Ca1 Cu2 Ge2 (I4/mmm), r2SCAN lattice parameters and atomic positions; r2SCAN + Boltzmann transport with a constant relaxation time (remark: this method missed its lab check on Hall coefficients for a constant mean free path); ordinary Hall effect (OHE) coefficient in a weak a-axis magnetic field at 295 K (negative for electrons) 0.569 ×10⁻¹⁰ m³/C; ordinary Hall coefficient R0 in the low-field limit (T = 295 K, H ∥ c, negative for electrons) -0.434 ×10⁻¹⁰ m³/C; directional mean of the ordinary Hall coefficient for ωcτ ≪ 1 at 295 K (RH < 0 for electrons) 0.234 ×10⁻¹⁰ m³/C
N_O+F near the a-SiO₂/a-InGaZnO₄ interface (model 2), 6.4 Å into the a-InGaZnO₄ from interface 1; DFT-r2SCAN (remark: one site in one model; a metastable level in HSE06; the glass itself may hold the carrier; includes a wider rearrangement of the stack; its depth differs with its charge; the same calculation in HSE06 missed its lab check); 0/-1 CTL referenced to the VBM of amorphous InGaZnO₄ 0.81 eV
O-on-S defect at an inner S position in a single layer of TiS₃ in vacuum; DFT-HSE06 (remark: such sites, shapes and spins missed their lab check); net spin magnetic moment (q = 0) 0.0 Bohr magnetons; nearest-neighbour O–Ti distance in charge state 0 1.87 Å; Bader charge of O for the defect in charge state 0 -1.17 e
wurtzite GaN with Ca on 16.7% of the cation sites and Si on 16.7% of the cation sites, stress-free, one quasi-random Ga32Ca8Si8N48 cell, single domain; r2SCAN+rVV10 (remark: not checked against measurements); piezoelectric stress constant e31 -0.47 C/m2; piezoelectric stress constant e15 -0.32 C/m2; effective e31 of a clamped film -0.73 C/m2
H-terminated Si(001)-(2×1), band of the twist of GeH2 bonded to two Si (mixed with the wag of GeH2 bonded to two Si; 2 modes per cell) at the reacting site before the step H* + H* → H2(g) (with one atom from each of two neighbouring top atoms that aren't dimerised (GeH-H and GeH-H); each site atom also has an outer H), A_cell = 2.4 nm²; rev-vdW-DF2; intensity-weighted band centre (harmonic) 551 cm^-1
bare Ru(0001) slab, reaction Hf(NMe2)4 → C8H23HfN4* + H* (by C-H scission; Hf(NMe2)4 = tetrakis(dimethylamido)hafnium) at a full inhibitor layer of (dimethylamino)trimethylsilane (bound by SiMe3(NMe2) → SiC5H14N* + ½ H2; 1.9 per nm²), 1.57 nm² supercell, gas pressure 10 Pa; transition-state theory on r2SCAN+rVV10 (remark: not checked against measurements; the inhibitors move aside, over an unknown barrier; with estimated vibrations); Arrhenius activation energy of the reaction from the adsorbed state at 250 °C 0.75 eV; log10(ν / s⁻¹) of the reaction out of the adsorbed state at 250 °C 8.6; log10 k_fwd (k_fwd in s⁻¹, adsorbed reactant) at 250 °C 1.4; log10 of the reverse rate constant in s⁻¹ at 250 °C 5.8; log10 of the reaction probability at 250 °C -12.0
beta-silicon nitride, substitutional iron impurity at the silicon site, charge -1, spin 5/2, about Cs symmetry, nucleus: N with 2 Si at 1.68 Å and 1 Fe at 1.89 Å, 1.89 Å from the atom with the most spin, mean of 2 alike; DD-PBE0 on HSE06 geometries; ¹⁴N Fermi contact hyperfine constant 3.78 MHz; nitrogen-14 anisotropic hyperfine parameter (A∥ − a)/2 -0.77 MHz; ¹⁴N NQCC -1.23 MHz; spin density integrated over the atom's Voronoi cell 0.161 electrons
amorphous HfO₂ with 6.7×10¹⁴ OH/cm², inhibitor layer of acetic acid (bound by AcOH + OH* → C2H3O2* + H2O), slab cell with a surface area of 1.19 nm²; optB88-vdW//r2SCAN+rVV10 (remark: r2SCAN+rVV10 missed its lab check on layers' densities and losses; one patch of a glass that a learned potential made); reaction energy per molecule for raising the grafting density from 5 to 5.9 nm⁻² -0.02 eV; reaction energy per molecule for raising the grafting density from 5.9 to 6.7 nm⁻² 0.06 eV
tungsten carbide (WC) (P6̄m2), interstitial lithium (Liᵢ) diffusion; PBEsol on r2SCAN geometries (remark: not checked against measurements); migration barrier within the (001) plane 4.94 eV; Em (3D), upper bound 5.67 eV; solution energy at the highest saddle point, relative to bulk Li 7.50 eV
titanium nitride (TiN) (Fm3̄m), free-standing (110) slab, 1.2 nm thick,, 8 monolayers; DFT-r2SCAN (remark: not checked against measurements); excess energy with respect to bulk at 0 K 0.293 eV atom⁻¹; surface excess energy based on nominal area at 0 K 2.97 J m⁻²
bare W(110), reaction Mo(cht)(CO)3 → Mo(cht)(CO)2* + CO* (Mo(cht)(CO)3 = tricarbonyl(cycloheptatriene)molybdenum) at a full inhibitor layer of bis(dimethylamino)dimethylsilane (bound by SiMe2(NMe2)2 → SiC4H12N* + C2H6N*; 1.3 per nm²), 1.48 nm² cell, gas at 10 Pa; transition-state theory on rev-vdW-DF2//r2SCAN+rVV10 (remark: not checked against measurements; a spectator ligand has slipped on or left its metal; from a constrained structure, not a true saddle; the inhibitors move aside, over an unknown barrier; the rate leaves out the wait in a deeper state, so may be far too fast; the top may be a constrained point on the way into the layer; with estimated vibrations); base-10 logarithm of the per-site net rate in s⁻¹ at 150 °C, assuming no competing reactions -19.2; base-10 logarithm of the per-site net rate in s⁻¹ at 250 °C, assuming no competing reactions -16.5; base-10 logarithm of the per-site net rate in s⁻¹ at 350 °C, assuming no competing reactions -14.6
Mn–Mn pair (neutral atoms, isolated), lowest state found, referenced to the free atoms; scalar-relativistic CCSD(T) (remark: not checked against measurements); energy relative to the separated atoms at R = 1.2 Å 17.68 eV; energy relative to the separated atoms at R = 1.3 Å 10.22 eV; energy relative to the separated atoms at R = 1.4 Å 6.456 eV; energy relative to the separated atoms at R = 1.5 Å 4.720 eV; energy relative to the separated atoms at R = 1.6 Å 4.607 eV; energy relative to the separated atoms at R = 2.2 Å 1.543 eV
amorphous InGaZnO4, O atom (bonded to 1 In, 2 Ga and 1 Zn at 1.84 to 2.25 Å), defect-free, quenched sample 1; LAK on r2SCAN geometries (remark: such values missed their lab check; a learned potential made the glass); ¹⁷O quadrupolar coupling constant C_Q -3.20 MHz
substitutional tin (Sn_In) near the interface in an amorphous Al₂O₃-on-In₃GaZn₂O₈ stack, both layers amorphous, 0.0 Å into the a-Al₂O₃ from interface 1; TASK (remark: one site in one model; shallow levels aren't counted); stable charge state q for any EF in the a-In₃GaZn₂O₈ gap 1 e
dissociative ionization of gas-phase FeOBr₂ by electron impact to give FeOBr⁺ + Br + 2e⁻; r2SCAN-D4//ωB97X-D3(BJ) (remark: not checked against measurements); 0 K thermochemical threshold energy 12.05 eV
the reaction Ta(CH3)2(NH3)Cl2* → Ta(CH3)(NH3)Cl2* + CH3* on N-terminated ε-TaN(10-11); harmonic transition-state theory on r2SCAN+rVV10//rev-vdW-DF2 (remark: the same calculation in rev-vdW-DF2 missed its lab check on barriers); base-10 logarithm of the forward reaction rate constant in s⁻¹ at 200 °C 6.6; base-10 logarithm of the forward reaction rate constant in s⁻¹ at 300 °C 7.6; base-10 logarithm of the forward reaction rate constant in s⁻¹ at 400 °C 8.3; base-10 logarithm of the per-site reverse rate constant in s⁻¹ at 300 °C and unit coverages 0.8
H migration toward the Ni/Si-terminated (010) face of NiSi from just beneath it, axes b < a < c, 1.7 H atoms/nm², from its most stable site 2.15 to 4.3 Å deep to that up to 2.15 Å deep; RPBE on rescaled rev-vdW-DF2 geometries (remark: not checked against measurements); overall activation barrier Ea (not ZPE-corrected) 0.19 eV
gaseous Hthd, name: 2,2,6,6-tetramethyl-3,5-heptanedione (enol); ωB97X-D3(BJ); shortest C–H bond length 1.086 Å; maximum C–H bond length 1.102 Å; r_min(C–C bond) 1.372 Å; longest C–C bond distance 1.541 Å; shortest C–O bond length 1.244 Å; maximum C–O bond length 1.326 Å
AlH₃(N(CH₃)₃)(ads) → AlH₃(ads) + N(CH₃)₃(ads) on RhAl(110) (Al/Rh-terminated); rev-vdW-DF2 (remark: it probably has a faster way to split); length of the breaking Al-N bond in the transition state 3.93 Å; imaginary frequency of the transition state (magnitude, rigid slab) 48 cm^-1; net adsorbate charge at the transition state from Bader analysis 0.65 e; ZPVE correction to the forward barrier height -0.10 eV
CH₃N(C)CH* → CH₃NC* + CH* on Rh(111); RPBE//rev-vdW-DF2; transition-state energy relative to the adsorbed reactant 0.75 eV
gaseous Co(CO)⁺, triplet, cation of: carbonylcobalt; ωB97X-D3(BJ); energy of zero-point vibrations 0.204 eV
hydroxylated α-Al2O3(0001), with 15.3 bridging OH per nm², reaction O-H* + O-WF5* → (O)2WF4* + HF (later ligand exchange; following O-H* + WF6 → O-WF5* + HF; the grafted W is bonded to one O of the surface), 1.37 nm² cell; transition-state theory on RPBE//r2SCAN+rVV10 (remark: r2SCAN+rVV10 missed its lab check on barriers); base-10 logarithm of the barrier-crossing rate constant in s⁻¹ at 100 °C -11.9; base-10 logarithm of the barrier-crossing rate constant in s⁻¹ at 200 °C -7.0; base-10 logarithm of the barrier-crossing rate constant in s⁻¹ at 300 °C -3.8; base-10 logarithm of the barrier-crossing rate constant in s⁻¹ at 400 °C -1.6
4H-silicon carbide, titanium interstitial, 4H polytype, charge +1, spin 3/2, about C3v symmetry, nucleus: C with 4 Si at 1.88 to 1.89 Å, 5.0 Å from the atom with the most spin, mean of 3 alike; PBEsol on HSE06 geometries; isotropic ¹³C hyperfine coupling constant 5.96 MHz; ¹³C anisotropic hyperfine parameter b (A∥ = a + 2b) 0.28 MHz; spin density integrated over the atom's Voronoi cell 0.010 electrons
a free-standing (110) film of 4 cation layers cut from rutile (P42/mnm) TiO2, in-plane lattice relaxed, with areas as cut, bare; HSE06 on r2SCAN+rVV10 geometries (remark: this method missed its lab check; the k-mesh can miss a band edge); average bulk-referenced IP of the two surfaces 8.20 eV
sub-stoichiometric tetragonal Hf₀.₅Zr₀.₅O₂ (P42/nmc) with 3.12% uncompensated vacancies on O sites, 0 GPa, Hf₁₆Zr₁₆O₆₂ quasirandom supercell, single configuration; HSE06 on r2SCAN+rVV10 geometries (remark: the same calculation in r2SCAN+rVV10 missed its lab check); relative energy (polar Pca2_1 phase = 0) 44.2 meV per formula unit
the reaction Cu(hfac)2* → Cu(hfac)* + hfac* on Al-terminated θ-CuAl2(001) precovered with 3.8 CH3 per nm², 1.83 nm² cell, hfac: hexafluoroacetylacetonate; r2SCAN+rVV10//rev-vdW-DF2 (remark: the same calculation in rev-vdW-DF2 missed its lab check on clean surfaces' barriers; the saddle has no imaginary mode on a rigid slab; the surface itself rearranges; the search may have missed a lower arrangement of the layer; it binds differently on the clean surface); coverage-induced shift of the transition-state energy from its clean-surface value, both relative to the gas phase -0.15 eV
perovskite SrTiO3, (111) film at -0.5% biaxial strain, space group P1, pseudocubic axes a ≤ b ≤ c; DFT-PBEsol (remark: not checked against measurements; its symmetry isn't settled); a 3.879 Å; cell length b 3.881 Å; unit-cell dimension c 3.891 Å; V/f.u. 58.58 Å^3; average bond angle at the anions bridging octahedra 170.8 deg; greatest deviation of any interaxial angle from 90° 0.4 deg
aqueous-phase [Mn(O₂)(H₂O)₄]+, distorted octahedral, quintet, ligand bound by 2 O; ligand, in any protonation state: peroxide; ωB97M-V/SMD//B3LYP-D4 with no outer waters (remark: spin-contaminated); HOMO energy level (E_HOMO) -9.190 eV; lowest unoccupied molecular orbital (LUMO) energy (state may be diffuse) -0.425 eV; ΔG_solv (implicit solvent) -416.3 kJ/mol; dipole moment about the center of mass 16.38 D
H in-diffusion at Mo(321) (stepped surface), 1.8 × 10¹⁴ H atoms/cm², from the preferred adsorption site to the preferred site up to 2.15 Å below the surface, tunneling not included; r2SCAN+rVV10 + harmonic transition-state theory on rescaled rev-vdW-DF2 geometries and vibrations; log₁₀[k(200 °C)/s⁻¹] -3.7; log₁₀[k(300 °C)/s⁻¹] -0.8; log₁₀[k(400 °C)/s⁻¹] 1.2
gaseous WHF4⁺, singlet, cation of: tetrafluorohydridotungsten; ωB97X-D3(BJ); d(W–H) 1.669 Å; shortest central atom–ligand distance d(W–F) 1.780 Å; maximum centre-to-ligand W–F distance 1.799 Å; smallest fluorine–tungsten–fluorine angle 95 deg; maximum bond angle θ(F-W-F) 159 deg; smallest F–W–H bond angle 79 deg
B2 C1 Lu1 (Pbam), r²SCAN geometry, c < a < b setting; LAK; ballistic conductance per unit area across the (111) plane 0.453 ×10¹⁵ S/m²
H/Si(001)-(2×1), H-covered everywhere but the reaction site, reaction SnH3* → SnH* + H2(g) (elimination from an adsorbed fragment; the group's H leaves with one of its own H atoms) at the two atoms of one dimer (Ge-SnH3 and Ge-H), lateral cell area of 2.36 nm²; r2SCAN+rVV10 (remark: the surface rearranged as it relaxed); transition-state interatomic distance of the H–H bond made in the reaction 1.28 Å; TS bond length of the shorter of the two Sn–H bonds that are cleaved 1.85 Å; transition-state interatomic distance of the Sn–H bond broken in the reaction, larger of two values 1.99 Å; lower bound on the TS imaginary frequency 975 cm^-1